DFT results

| formula | symmetry | system | functional | total spin-up minus spin-down population of the C atoms [electrons] | total spin-up minus spin-down population of the Cl atoms [electrons] | total spin-up minus spin-down population of the Mg atoms [electrons] | total spin-up minus spin-down population of the Si atoms [electrons] |
|---|---|---|---|---|---|---|---|
| 4H-SiC | P63mc | Mg(Si)–Cl(C) pair, 4H phase, S = 1/2 center at the C h site and Si k site, net charge 0 e, local symmetry close to C1 | DD-PBE0 on HSE06 geometries | 0.28 | 0.02 | 0.00 | 0.70 |